DFT results

triclinic BaY₃F₁₁ in P1̄ by r2SCAN -> mean Bader charge (Ba) 1.74 e, mean Bader charge (Y) 2.42 e, mean Bader charge (F) -0.82 e
triclinic NaTlHg₂Cl₈ in P1̄ by r2SCAN+rVV10 -> mean Bader charge (Na) 0.88 e, mean Bader charge (Tl) 1.39 e, mean Bader charge (Hg) 0.94 e, mean Bader charge (Cl) -0.52 e
TcBr4 in Pbca by r2SCAN+rVV10 -> mean Bader charge (Tc) 1.37 e, mean Bader charge (Br) -0.34 e
hexagonal Y₃RhPt₂Zn₃ in P6̄2m by r2SCAN -> mean Bader charge (Y) 1.73 e, mean Bader charge (Rh) -1.32 e, mean Bader charge (Pt) -1.86 e, mean Bader charge (Zn) -0.05 e
tetragonal HfTa₄Nb₃ in P4/mmm by r2SCAN -> mean Bader charge (Hf) 0.85 e, mean Bader charge (Ta) -0.26 e, mean Bader charge (Nb) 0.06 e
tetragonal SrPdCuGa₂ in I4̄m2 by r2SCAN -> mean Bader charge (Sr) 1.41 e, mean Bader charge (Pd) -0.84 e, mean Bader charge (Cu) -0.37 e, mean Bader charge (Ga) -0.10 e
orthorhombic Hf₂Ni₃As₃ in Pnma by r2SCAN -> mean Bader charge (Hf) 1.75 e, mean Bader charge (Ni) -0.13 e, mean Bader charge (As) -1.03 e
rhombohedral SrAg₃Au₈ in R3m by r2SCAN -> mean Bader charge (Sr) 1.46 e, mean Bader charge (Ag) 0.21 e, mean Bader charge (Au) -0.26 e
tetragonal Ba₂Au₄In₃Sb in P4̄m2 by r2SCAN -> mean Bader charge (Ba) 1.34 e, mean Bader charge (Au) -0.96 e, mean Bader charge (In) 0.41 e, mean Bader charge (Sb) -0.08 e
orthorhombic MgZrTa in Cmme by r2SCAN -> mean Bader charge (Mg) 0.36 e, mean Bader charge (Zr) -0.04 e, mean Bader charge (Ta) -0.30 e
cubic Cs₄BaU₃S₁₂ in Im3̄m by r2SCAN+rVV10 -> mean Bader charge (Cs) 0.83 e, mean Bader charge (Ba) 1.45 e, mean Bader charge (U) 2.18 e, mean Bader charge (S) -0.94 e
trigonal AgCdScCl₆ in P3̄1c by r2SCAN+rVV10 -> mean Bader charge (Ag) 0.68 e, mean Bader charge (Cd) 1.23 e, mean Bader charge (Sc) 2.02 e, mean Bader charge (Cl) -0.65 e
orthorhombic Mg₃Rh₃Ga₂ in Immm by r2SCAN -> mean Bader charge (Mg) 1.58 e, mean Bader charge (Rh) -1.65 e, mean Bader charge (Ga) 0.11 e
Yb3Cu4Ge4 in Immm by r2SCAN -> mean Bader charge (Yb) 1.44 e, mean Bader charge (Cu) -0.22 e, mean Bader charge (Ge) -0.86 e
monoclinic C₁₃H₁₈O₆ in C2 by r2SCAN+rVV10 -> mean Bader charge (C) 0.46 e, mean Bader charge (H) 0.06 e, mean Bader charge (O) -1.17 e
trigonal Rb₂Y₂Te₃S in P3m1 by r2SCAN+rVV10 -> mean Bader charge (Rb) 0.78 e, mean Bader charge (Y) 1.92 e, mean Bader charge (Te) -1.31 e, mean Bader charge (S) -1.45 e
LiNbO3 in Pbcm by r2SCAN -> mean Bader charge (Li) 0.91 e, mean Bader charge (Nb) 2.89 e, mean Bader charge (O) -1.27 e
cubic Cu₂O (dicopper oxide) in Fd3̄m by r2SCAN -> mean Bader charge (Cu) 0.59 e, mean Bader charge (O) -1.17 e
Fr2U3S8 in C2/m by r2SCAN+rVV10 -> mean Bader charge (Fr) 0.86 e, mean Bader charge (U) 2.17 e, mean Bader charge (S) -1.03 e
triclinic C₂₂H₂₂CoN₈O₆S₂ in P1̄ by r2SCAN+rVV10 -> mean Bader charge (Co) 1.41 e, mean Bader charge (C) 0.31 e, mean Bader charge (O) -1.41 e, mean Bader charge (N) -1.33 e, mean Bader charge (H) 0.19 e, mean Bader charge (S) 3.40 e
monoclinic ScNb₂C₂ in C2/c by r2SCAN -> mean Bader charge (Sc) 1.60 e, mean Bader charge (Nb) 1.18 e, mean Bader charge (C) -1.98 e
tetragonal Mg₂NiAu in P4/mmm by r2SCAN -> mean Bader charge (Mg) 1.59 e, mean Bader charge (Ni) -1.60 e, mean Bader charge (Au) -1.57 e
orthorhombic SrCaAl in Cmcm by r2SCAN -> mean Bader charge (Sr) 0.35 e, mean Bader charge (Ca) 1.15 e, mean Bader charge (Al) -1.49 e
Ra2Fe(HP2O7)(P2O7) in P1 by r2SCAN+U -> mean Bader charge (Ra) 1.75 e, mean Bader charge (Fe) 2.06 e, mean Bader charge (H) 0.69 e, mean Bader charge (P) 3.87 e, mean Bader charge (O) -1.55 e